DFT results

DFT-PBE gives the (10-10) surface plane of wurtzite SiGe in P63mc, No. 186 (d_slab = 6.8 Å, hydrogen termination) (remark: doubtful: it includes the strain energy of another functional's geometry) a surface energy γ relative to the bulk crystal and gas-phase H2 of 0.192 J m-2.
DFT-PBEsol predicts that the (001) surface plane of diamond-cubic Ge in Fd-3m, No. 227 (d_slab = 14.4 Å, hydrogen termination) (remark: doubtful: it includes the strain energy of another functional's geometry) has a surface energy γ relative to the bulk crystal and gas-phase H2 of 0.480 J m-2.
DFT-PBEsol predicts that the (001) surface plane of open-framework Si (Si24) (d_slab = 12.7 Å, hydrogen termination) has a surface energy γ relative to the bulk crystal and gas-phase H2 of 0.098 J m-2.
MACE-MPA-0 (machine-learned potential) gives the (10-10) surface plane of SnSi3 in P-3m1, No. 164 (d_slab = 10.5 Å, hydrogen termination) a surface energy γ relative to the bulk crystal and gas-phase H2 of 0.041 J m-2.
DFT-r2SCAN gives the (11-20) surface plane of Ge3Si in R3m, No. 160 (d_slab = 9.9 Å, hydrogen termination) a surface energy γ relative to the bulk crystal and gas-phase H2 of 0.292 J m-2.
DFT-PBE predicts that the (110) surface plane of 3C-SiC in F-43m, No. 216 (d_slab = 15.4 Å, hydrogen termination) (remark: doubtful: it includes the strain energy of another functional's geometry) has a surface energy γ relative to the bulk crystal and gas-phase H2 of -0.073 J m-2.
DFT (LDA) gives the (110) surface of alpha-Sn in Fd-3m (11.5 Å film, hydrogen-capped) a surface energy γ relative to the bulk crystal and gas-phase H2 of 0.342 J m-2.
MACE-MPA-0+D3(BJ) (machine-learned potential) predicts that the (111) surface of C in Fd-3m (8.2 Å film, hydrogen-capped) has a surface energy γ relative to the bulk crystal and gas-phase H2 of -1.551 J m-2.
DFT-PBE predicts that the (010) surface plane of GeSi3 in P21/m, No. 11 (d_slab = 5.8 Å, hydrogen termination) has a surface energy γ relative to the bulk crystal and gas-phase H2 of 0.187 J m-2.
DFT-PBEsol predicts that the (110) surface of SnGe in F-43m (4.3 Å film, hydrogen-capped) has a surface energy γ relative to the bulk crystal and gas-phase H2 of 0.381 J m-2.
r2SCAN+rVV10 predicts that the (010) surface plane of SnSi5 in Imm2, No. 44 (d_slab = 11.9 Å, hydrogen termination) (remark: doubtful: it includes the strain energy of another functional's geometry) has a surface energy γ relative to the bulk crystal and gas-phase H2 of 0.260 J m-2.
PET-MAD-S 1.6 (machine-learned potential) predicts that the (11-20) surface plane of SnSiGe2 in R3m, No. 160 (d_slab = 8.2 Å, hydrogen termination) has a surface energy γ relative to the bulk crystal and gas-phase H2 of 0.328 J m-2.